| Compound | Case | Functional | Remark | Energy of removal at the most favourable site found, using surface ligands where any are needed [eV] |
|---|---|---|---|---|
| initially bare Ir(111), after adsorbing 15.7 F per nm² | removal of one surface atom as IrF(g), 0.76 nm² cell | RPBE//r²SCAN+rVV10 | not checked against measurements; an upper bound | 5.51 |
| partially Br-substituted Si(100)-(2×1):H (one H per dimer atom, 3.4 H nm⁻² exchanged for Br) | removal of one surface atom as SiBr2(g), surface area of 1.18 nm² per cell | RPBE//r²SCAN+rVV10 | not checked against measurements; an upper bound | 4.72 |
| initially clean Cu(111) after adsorption of 1.5 F atoms per nm² | removal of one surface atom as CuF(g), surface area of 0.66 nm² per cell | rev-vdW-DF2//r²SCAN+rVV10 | not checked against measurements; an upper bound | 3.92 |
| AlN(10-10), with one NH2 on each top Al and one H on each top N, after adsorbing 2.2 HF per nm² | removal of one surface atom as NH3(g), surface area of 0.93 nm² per cell | HSE06//r²SCAN+rVV10 | not checked against measurements; an upper bound | 2.48 |